DFT results

## Mo(111) with adsorbed Mo(CO)(NO)
r²SCAN+rVV10//rev-vdW-DF2 results
remark: the same calculation in rev-vdW-DF2 missed its lab check; some starts fell apart, so it may be short-lived
formation energy (against Mo(s), CH4(g), H2O(g), NH3(g) and H2(g)): 1.86 eV

## Ru(101̄1) with adsorbed CCOH
optB88-vdW//rev-vdW-DF2 results
remark: the same calculation in rev-vdW-DF2 missed its lab check
formation energy (against CH4(g), H2O(g) and H2(g)): 2.14 eV

## RhCl adsorbed on N-precovered Rh(111) with 6.0 N atoms per nm², surface cell area 1.01 nm²
rev-vdW-DF2 results
remark: this method missed its lab check on clean surfaces; the layer has a lower arrangement that the search missed
formation energy (against Rh(s), HCl(g) and H2(g)): 0.15 eV
change in adsorption energy from the clean surface (positive if weaker): -0.09 eV

## interstitial O in amorphous InGaZnO₄ (cooling rate of 3 × 10¹² K/s), at a site where it rests at charge 0 as a peroxide ion, with O bonded to In at 2.19 Å, In at 2.22 Å, Zn at 2.26 Å, and O bonded to Ga at 2.10 Å, Zn at 2.11 Å, Fermi level at the conduction band minimum, against ½O2
r2SCAN results
remark: a learned potential made the glass; not checked against measurements, and a related check on crystals missed; one site in one model
formation energy (charge 0): 0.79 eV
formation energy (charge -2): -0.86 eV

## nitrogen adatom on the silicon-terminated CoSi₂(111) surface
r²SCAN+rVV10//rev-vdW-DF2 results
remark: the same calculation in rev-vdW-DF2 missed its lab check; the surface itself rearranges
formation energy (against NH3(g) and H2(g)): 1.27 eV

## SiIN(CH3)2 adsorbed on Si-terminated TiSi(210) (axes b < c < a)
r²SCAN+rVV10//rev-vdW-DF2 results
remark: the same calculation in rev-vdW-DF2 missed its lab check
formation energy (against CH4(g), NH3(g), SiH4(g), HI(g) and H2(g)): -0.56 eV